Task: estimate the r²SCAN+rVV10//rev-vdW-DF2 result for the reaction Ru(CH2CHCH2)2* + O* → Ru(CH2CHCH2)* + CH2CHCH2O* on the Ru(0001) surface (remark: the same calculation in rev-vdW-DF2 missed its lab check; the path may rise further; a lower path, on which other bonds change too, may exist; the barrier may be far too high, as the path may not begin at the reactant's lowest pose; only an estimate, as no saddle converged).
Answer: activation barrier from reactants adsorbed at infinite separation 2.15 eV

Q: What does optB88-vdW//rev-vdW-DF2 give for the reaction N(CH3)3* + O* → CH3N(CH2)CH3* + OH* on Mo(110) (remark: the same calculation in rev-vdW-DF2 missed its lab check)?
A: The activation barrier from reactants adsorbed at infinite separation is 1.46 eV.

Task: estimate the r²SCAN+rVV10//rev-vdW-DF2 result for the reaction C2H5* + O* → CH3CH* + OH* on the Ir(111) surface (remark: the same calculation in rev-vdW-DF2 missed its lab check).
Answer: activation barrier from reactants adsorbed at infinite separation 1.27 eV

Q: What does r²SCAN+rVV10//rev-vdW-DF2 give for the reaction cyclo[CCCH2CHCCHCHCH2]* + O* → cyclo[CCCH2CHCCCHCH2]* + OH* on Rh(211) (remark: the same calculation in rev-vdW-DF2 missed its lab check; the slab's lower magnetic state isn't used)?
A: The activation barrier from reactants adsorbed at infinite separation is 1.26 eV.

Task: estimate the optB88-vdW//rev-vdW-DF2 result for the reaction of adsorbed cyclo[CCHCHCHCHCH] with adsorbed O to adsorbed cyclo[CCHCHCCHCH] and OH on W(110) (remark: the same calculation in rev-vdW-DF2 missed its lab check).
Answer: activation barrier from reactants adsorbed at infinite separation 1.73 eV